{"compound": "monoclinic P21/c Hf0.25Zr0.75O2 with 3.12% cation-site Sr doping and 1.56% of O sites vacant for charge compensation", "system": "zero pressure, one Zr24Hf7SrO63 SQS", "method": "r2SCAN+rVV10", "monoclinic angle [degrees]": 99.0, "volume per cation site [Å³]": 35.09}
{"compound": "monoclinic (P21/c) ZrO2", "system": "clamped to the polar phase's (001) plane at +1% biaxial strain, in its own lowest orientation", "method": "r2SCAN+rVV10", "monoclinic angle [degrees]": 99.0, "volume per cation site [Å³]": 35.20, "mean in-plane stress (positive if tensile) [GPa]": 3.4}
{"compound": "m-phase HfO2 (P21/c) containing silicon at 6.25% and cerium at 6.25% of all cations", "system": "zero pressure, one Hf28Si2Ce2O64 SQS", "method": "r2SCAN+rVV10", "monoclinic angle [degrees]": 98.3, "volume per cation site [Å³]": 34.70}
{"compound": "P21/c HfO2 with 12.5% Ce on the cation sublattice in a layered arrangement that sequentially fills neighboring cation planes normal to the polar-phase a axis", "system": "fully relaxed Hf28Ce4O64 supercell", "method": "r2SCAN+rVV10", "monoclinic angle [degrees]": 98.7, "volume per cation site [Å³]": 35.19}
{"compound": "monoclinic (P21/c) ZrO2 with Sr on 6.25% of the cation sites and compensating vacancies on 3.12% of the O sites, with the dopants filling adjacent cation planes in turn, normal to the polar phase's b axis", "system": "stress-free, Zr30Sr2O62 cell", "method": "r2SCAN+rVV10", "monoclinic angle [degrees]": 98.6, "volume per cation site [Å³]": 35.39}
{"compound": "m-phase ZrO2 (P21/c) with a titanium content of 25% of all cations", "system": "zero pressure, one Zr24Ti8O64 SQS", "method": "r2SCAN+rVV10", "monoclinic angle [degrees]": 99.2, "volume per cation site [Å³]": 33.74}
{"compound": "m-phase ZrO2 (P21/c) containing gallium at 12.5% and niobium at 12.5% of all cations", "system": "zero pressure, one Zr24Ga4Nb4O64 SQS", "method": "r2SCAN+rVV10", "monoclinic angle [degrees]": 98.4, "volume per cation site [Å³]": 34.26}
{"compound": "m-phase ZrO2 (P21/c) containing scandium at 12.5% and niobium at 12.5% of all cations", "system": "zero pressure, one Zr24Sc4Nb4O64 SQS", "method": "r2SCAN+rVV10", "monoclinic angle [degrees]": 99.1, "volume per cation site [Å³]": 34.42}
{"compound": "m-Hf0.5Zr0.5O2 (space group P21/c) with substitutional Y at 6.25% and Ge at 3.12% of cation sites plus charge-compensating vacancies at 1.56% of O sites", "system": "zero pressure, one Zr15Hf14Y2GeO63 SQS", "method": "r2SCAN+rVV10", "monoclinic angle [degrees]": 99.4, "volume per cation site [Å³]": 35.02}
{"compound": "m-ZrO2 (space group P21/c) with substitutional La at 12.5% and Si at 6.25% of cation sites plus charge-compensating vacancies at 3.12% of O sites", "system": "zero pressure, one Zr26La4Si2O62 SQS", "method": "r2SCAN+rVV10", "monoclinic angle [degrees]": 98.9, "volume per cation site [Å³]": 36.30}
{"compound": "monoclinic (P21/c) Hf0.5Zr0.5O2 with Ga on 6.25% of the cation sites and F on 3.12% of the anion sites", "system": "stress-free, one quasi-random Hf15Zr15Ga2O62F2 cell", "method": "r2SCAN+rVV10", "monoclinic angle [degrees]": 99.1, "volume per cation site [Å³]": 34.62}
{"compound": "monoclinic (P21/c) HfO2 with Ce on 6.25% of the cation sites", "system": "clamped to the polar phase's (001) plane at +1% biaxial strain, in its own lowest orientation, one quasi-random Hf30Ce2O64 cell", "method": "r2SCAN+rVV10", "monoclinic angle [degrees]": 98.9, "volume per cation site [Å³]": 34.90, "mean in-plane stress (positive if tensile) [GPa]": 3.4}